Calculations on the (100) surface of YbRu2Ge2 (I4/mmm) (10.5 Å film) with HSEsol yield a work function of 4.41 eV.